When atomic Cl adsorbed on Ni-terminated δ-Ni2Si(100) (axes b < a < c) precovered with 5.7 I per nm² (1.05 nm² cell) is calculated with optB88-vdW//rev-vdW-DF2 (remark: the same calculation in rev-vdW-DF2 missed its lab check on clean surfaces), the adsorption energy (negative if bound) is -3.03 eV and the change in adsorption energy from the clean surface (positive if weaker) is 0.47 eV.

When HNMe2 adsorbed on GaN(0001), with H on three in four of the top Ga atoms (coverage 0.95 per nm², intact) is calculated with rev-vdW-DF2//r²SCAN+rVV10 (remark: not checked against measurements; the slab has an unscreened polarization field; a bond of the surface opens), the adsorption energy (negative if bound) is -1.60 eV.

When SiH3CH3 adsorbed on the Cl-precovered Si-terminated C54-TiSi2(111) surface (10.3 Cl/nm²) (1.36 nm² cell) is calculated with optB88-vdW//rev-vdW-DF2 (remark: the same calculation in rev-vdW-DF2 missed its lab check on clean surfaces; the surface itself rearranges; the layer rearranges into a lower form than its reference; may include a further rebuilding of the surface), the adsorption energy (negative if bound) is -0.36 eV.

We ran r²SCAN+rVV10 on ZrCl4 adsorbed on the bare a-HfO2 surface (a = amorphous) (coverage 0.84 per nm², intact) (remark: not checked against measurements; partly dissociated, with a bond stretched by over 18%; one small patch, and a learned potential made the glass; at best metastable, as a reacted form is lower in r2SCAN+rVV10) and found that its adsorption energy (negative if bound) is -3.70 eV.